Simulation summary

tetragonal ordered CsI0.5Br0.5 (P4/mmm, No. 123)
functional: MS2
mixing energy relative to CsBr and CsI in the Pm-3m structure: 16.47 meV/atom